Simulation summary

Calculations on the reaction CH2CH* + O* → CH2C* + OH* on Ru(10-15) with r2SCAN+rVV10//rev-vdW-DF2 (remark: the same calculation in rev-vdW-DF2 missed its lab check) yield an E_act vs. separately adsorbed reactants of 1.51 eV.